Task: estimate the r2SCAN+D3(BJ) result for Sc2CI2 (space group #164) ((0001) in-plane biaxial strain of -1.5%) (remark: doubtful: the gap is so narrow that the bands may be crossed or inverted).
Answer: calculated minimum direct band gap 1.327 eV

Task: estimate the LDA result for NbMn8Ni3 (space group #156).
Answer: density of electronic states g(E) within roughly 0.4 eV on either side of the Fermi level 1.422 states/eV per atom and highest spin magnetic moment among all atomic sites 0.000 Bohr magnetons

Task: estimate the HSE06 result for SrPbH2O2ClBr (space group #156) (uniaxial [11-20] strain of +1.6%).
Answer: calculated energy gap 4.10 eV

Task: estimate the PBEsol result for FePdS2 (space group #187) (under 16 GPa pressure) (remark: doubtful).
Answer: density of electronic states g(E) within roughly 0.2 eV on either side of the Fermi level 0.837 states/eV per atom, spin polarization near EF -19.52 %, highest spin magnetic moment among all atomic sites 0.517 Bohr magnetons, MCA energy (positive for easy-axis anisotropy) 0.003 meV per atom, Ku 0.031 MJ/m³ and μ_orb of the most magnetic element 0.022 Bohr magnetons

Task: estimate the r²SCAN result for Ti4NiRh (space group #123).
Answer: reflectance at 589 nm 61.54 %, index of refraction at 589 nm 3.638, imaginary refractive index (589 nm) 4.040, index of refraction at 193 nm 0.874 and imaginary refractive index (193 nm) 2.405

Q: What does HSE06 give for CaAuSb (space group #186) (biaxially strained by +2.4% in the (10-10) plane, cell otherwise fixed)?
A: The calculated energy gap is 0.00 eV.

Q: What does PBEsol give for Zr3Rh2Ga4 (space group #174) (under 8 GPa pressure)?
A: The calculated energy gap is 0.00 eV.

Q: What does PBEsol give for VCo4Ga3 (space group #123)?
A: The cell volume per atom is 11.5 Å3/atom.

Q: What does RPA@r2SCAN give for NaAgTlPO4 (space group I-4)?
A: The formation enthalpy is -1.75 eV atom⁻¹.

Task: estimate the HSE06 result for LiMgPtPb (space group F-43m).
Answer: formation enthalpy -0.59 eV atom⁻¹

Task: estimate the HSE06 result for In5AlP6 (space group Pm).
Answer: volumetric mass density 4.408 g/cm³, average nearest-neighbor distance ⟨dNN⟩ 2.487 angstrom, unit cell dimension a 7.134 angstrom, length of lattice vector b 4.118 angstrom, cell parameter along the c axis 10.09 angstrom and β (conventional cell) 90.03 degrees

Task: estimate the PET-OMat-S (machine-learned potential) result for Au2InSn (space group Cm).
Answer: formation enthalpy -0.15 eV atom⁻¹

Task: estimate the PBEsol result for Nb2RuAl3 (space group #194).
Answer: cell volume per atom 15.2 Å3/atom

Task: estimate the PBEsol result for Ti2Pd2GaSb (space group #40) (under 2.5 GPa pressure) (remark: doubtful).
Answer: electron effective mass 1.03 m_e

Task: estimate the AM05 result for ilmenite-type magnesium metagermanate (uniaxial [1-100] strain of -1.5%).
Answer: electron effective mass 0.33 m_e

Task: estimate the r²SCAN result for LaNiRhSn2 (space group #129) ((001) in-plane biaxial strain of -3%).
Answer: unit cell dimension a 4.320 angstrom, cell parameter along the c axis 10.90 angstrom, volumetric mass density 8.787 g/cm³, average nearest-neighbor distance ⟨dNN⟩ 2.721 angstrom, shortest Sn–neighbor distance in the first coordination shell 2.547 angstrom and largest Sn–ligand distance in the first coordination shell 2.613 angstrom